Computed values

| Crystal | Space group | Case | Method | Ionization potential [eV] |
|---|---|---|---|---|
| Cu2ZnSiSSe3 | Cm | (010) surface, 7.7 Å slab | r²SCAN | 5.5 |
| KZnP | P63/mmc | (11-20) surface, 10.1 Å film | r²SCAN | 4.0 |
| Ba2MgSO6 | Fm-3m | (110) surface, 8.2 Å slab | optB88-vdW | 4.8 |
| K3Cl2I | P-3m1 | (11-20) surface, 6.9 Å slab | r2SCAN+D3(BJ) | 5.4 |
| BaMgAsH | P4/nmm | (101) surface, 11.9 Å film | r2SCAN+D3(BJ) | 4.8 |
| ordered Cd0.25Zn0.75Se0.5Te0.5 | R3m | (11-20) surface, 4.2 Å slab | GGA-PBEsol | 5.6 |
| SrCuInSe3 | P21/m | (001) surface, 17.0 Å slab | r²SCAN | 4.9 |
| KFeCl4 | P21/c | (001) surface, 14.6 Å film | LDA | 7.2 |